First-principles data

a Ge vacancy near the interface of SiO2 on relaxed Si0.25Ge0.75(001), 4.7 Å into the Si0.25Ge0.75 from interface 2, at a site bonded to 3 Ge + 1 Si
functional: DFT-r2SCAN
remark: one site in one model; includes a wider rearrangement of the stack; not converged with the cell's size; a broken-symmetry spin state; the same calculation in HSE06 missed its lab check
E(-1/-2) − E_V, with E_V of Si0.25Ge0.75: 0.38 eV